CoNi5Cu4 (P4/mmm) / vdW-DF-C09 (remark: doubtful) / spin polarisation of the electronic states near the Fermi level -34.47 %
C₁₄H₈Te₂ (#14) / r2SCAN+D4 / volume 13 A^3/atom
CuGa₄AlTe₈ (#111), +1.5% [001] uniaxial strain / HSE06 / cell parameter a 5.918 Å / c-axis length 12.22 Å / D_calc 5.392 g cm⁻³ / mean NN distance 2.619 Å / minimum first-shell coordination distance d_min of Al 2.640 Å / distance from Al to its farthest first-shell neighbor 2.640 Å
CaTaNO2 (I4/mcm) / r2SCAN / hole eff. mass (directional harmonic avg.) 0.391 mₑ
Ag₅Se₂Cl (#12), (001) in-plane biaxial strain of +0.8% / PET-OMat-S (machine-learned potential) / strain energy per atom 0.549 meV/atom / mean in-plane stress σ∥ (positive = tensile) 0.493 GPa
δ-Ni₂Si, uniaxial [010] strain of +2%, laterally clamped / PBEsol / mean density of states in a window of roughly ±0.4 eV centred on EF 0.431 states/eV per atom / strain energy per atom 4.781 meV/atom / uniaxial tensile stress (negative in compression) 6.995 GPa
CoNi₂In₃ (#164) / MS1 / magnetic moment 0.3 μ_B/atom
GeSe2 (I-42d), at 4 GPa / PBEsol / volume 23 A^3/atom
C₁₂H₁₂O₄ (#12), under an applied pressure of 1.5 GPa / r2SCAN+D3(BJ) / distance from H to its farthest first-shell neighbor 1.087 Å / (V − V0)/V0 -7.825 %
ordered CdS₀.₂₅Te₀.₇₅ (#160) / HSE06 (remark: doubtful: it includes the strain energy of another functional's geometry) / formation energy -0.6 eV atom⁻¹
ordered LaP₂O₄Br₀.₅Cl₀.₅ (#139) / PBEsol / volume 14 A^3/atom
Co₃Si (#225), in the unit cell of Ru₃Si / HSE06 / mean density of states in a window of roughly ±0.2 eV centred on EF 0.371 states/eV per atom / spin polarisation of the electronic states near the Fermi level -37.48 % / maximum local spin moment 2.074 μ_B
YAlGeO₅ (#55), (010) in-plane biaxial strain of +4.5%, no out-of-plane cell relaxation / HSE06 / calculated Eg 5.3 eV
BeHg₃Te₄ (#115) / HSE06 / calculated Eg 0.6 eV
ordered Pd₂AgMg₀.₅Zn₀.₅ (#123) / PBEsol / formation energy -0.4 eV atom⁻¹
Fe₂CoGe (#123) / HSE06 / mean density of states in a window of roughly ±0.2 eV centred on EF 0.268 states/eV per atom / spin polarisation of the electronic states near the Fermi level -13.20 % / maximum local spin moment 3.215 μ_B